Simulation summary

Within r2SCAN, a (001) slab of CScTa (space group Imma) is found to have a surface energy γ of 2.03 J/m2. Within r2SCAN, a (102) slab of Ac$_2$AlGaO$_6$ (space group P4/mmm) is found to have a surface energy γ of 1.62 J/m2.